Simulation summary

When orthorhombic Sr4Ag(010) (Fdd2) (d_slab = 11.3 Å) is calculated with r2SCAN, the density of states within about 0.2 eV of the Fermi energy is 0.957 states/eV per atom. We ran r2SCAN on hexagonal YbCuBi(10-10) (P63mc) (d_slab = 15.9 Å) (remark: doubtful) and found that its density of states within about 0.2 eV of the Fermi energy is 2.462 states/eV per atom. When tetragonal ordered Sr2.5Ca0.5Zn2(110) (P4/mmm) (d_slab = 8.2 Å) is calculated with r2SCAN, the density of states within about 0.2 eV of the Fermi energy is 0.882 states/eV per atom. When rhombohedral Ru2Co2NiAl5(11-20) (R-3m) (d_slab = 8.2 Å) is calculated with HSE12s, the density of states within about 0.2 eV of the Fermi energy is 0.336 states/eV per atom. When rhombohedral Y2PtTe(11-20) (R-3m) (d_slab = 8.2 Å) is calculated with PBEsol, the density of states within about 0.2 eV of the Fermi energy is 0.507 states/eV per atom. When rhombohedral BaMgPdAl (R3m) is calculated with HSE06, the density of states within about 0.2 eV of the Fermi energy is 0.594 states/eV per atom and the mean carrier speed at the Fermi energy is 5.266 10⁵ m/s. When the (110) surface of CoCuInBi (Pmc21) (16.1 Å film) is calculated with BEEF-vdW, the density of states within about 0.2 eV of the Fermi energy is 0.696 states/eV per atom, the spin polarization near EF is -28.64 % and the largest atomic spin magnetic moment is 1.269 Bohr magnetons. We ran PBEsol on monoclinic TiNiAl6 (C2/m) and found that its density of states within about 0.2 eV of the Fermi energy is 0.421 states/eV per atom, its Hill shear modulus is 46.35 GPa, its polycrystalline Young's modulus (Hill) is 121.9 GPa, its νH is 0.315, its polycrystalline longitudinal sound velocity is 6.754 km s⁻¹ and its vt (polycrystal) is 3.513 km s⁻¹.